First-principles data

formula & symmetry & case & functional & remark & result \\
\hline
W(110) bearing 3.5 terrace Cl per nm² & - & etch step *WCl3 + *Cl → WCl4(g) (the W is an adatom, and takes Cl from the terrace), 1.13 nm² cell & RPBE//r2SCAN+rVV10 & not checked against measurements; a higher saddle may lie on the way; a structure isn't fully relaxed & barrier for the reverse step, starting from the adsorbed products 0.17 eV \\
F-terminated bixbyite In2O3(111) (3.4 F nm⁻²) & - & reaction In(acac)* + F* + Hacac(g) → In(acac)2* + HF(g) at a top In atom (originally bonded to 3 O and 3 F), 1.78 nm² cell & HSE06-D3(BJ)//r2SCAN+rVV10 & not checked against measurements; a state may be metastable & reaction energy of the ligand's uptake 0.09 eV \\
pseudomorphic zinc on tungsten (110) & - & - & r2SCAN+rVV10 & this method missed its lab check on wetting & differential formation energy per atom of monolayer 1, unstrained bulk metal reference (wetting if negative) -0.82 eV; energy cost per atom of growing monolayer 2 from strain-free bulk metal 0.00 eV; energy cost per atom of growing monolayer 3 from strain-free bulk metal 0.07 eV; surface energy change Δγ at 1 ML, with the film metal referenced to its bulk -1.85 J m⁻²; −E_ads per atom for the first monolayer, relative to free atoms (positive = bound) 2.50 eV; E_buried − E_overlayer per film atom, for the first monolayer under the top substrate layer 1.70 eV \\
ionizing electron collision that splits a free AsS molecule to give S + As⁺ + 2e & - & - & r2SCAN-D4//ωB97X-D3(BJ) & not checked against measurements; an atom's spin-orbit lowering may be too small & thermodynamic threshold (T = 0 K) 14.08 eV \\
WSi2 & - & step edge parallel to [1-11] between (110) terraces, C11b structure, unreconstructed, one layer high, from the vicinal (2 1 -1) surface with terraces 5.9 Å wide, lowest-energy edge termination in PBEsol at midway chemical potentials, whose least coordinated atom is Si with 5 neighbours, stoichiometric, mean over the Si atoms with 8 neighbours within 3.13 Å & PBEsol & - & z − z_bulk (z along the outward normal of the vicinal surface) 0.00 Å; average change from bulk in the lengths of bonds to neighboring atoms -0.6 % \\
InGaZnO4 & P2/m & vanadium replacing gallium, Ga and Zn ordered in rows, charge +1, spin 1/2, about Cs symmetry, nucleus: In with 6 O at 2.14 to 2.22 Å, 3.63 Å from the atom with the most spin, mean of 2 alike & HSE06 & - & spin-up minus spin-down electron count in the atom's Voronoi cell 0.003 electrons; PAW-sphere s spin population of the atom 0.002 electrons; spin-up minus spin-down p occupation in the atom's PAW sphere 0.001 electrons \\
amorphous HfO2 with 6.7 OH per nm² & - & reaction O-H* + MoCl5 → O-MoCl4* + HCl at a full inhibitor layer of ethanol (bound by EtOH + OH* → C2H5O* + H2O; 5.9 per nm²), less one molecule per cell,, 1.19 nm² cell & rev-vdW-DF2//r2SCAN+rVV10 & not checked against measurements; one patch of a glass that a learned potential made; the separated products may be too high & overall reaction energy, separated reactants to separated products 0.46 eV \\
magnesium-doped InAs (F-43m) with a dopant concentration of 2.8×10²⁰ atoms/cm³ (1.56% of the indium replaced) & - & periodic array of neutral dopants, at the undoped r2SCAN+rVV10 lattice, no spin-orbit coupling & r2SCAN & not checked against measurements & rms hole–impurity matrix element times supercell volume at momentum transfer 0.45 Å⁻¹, 0.17 eV from the band edge 21 eV Å³ \\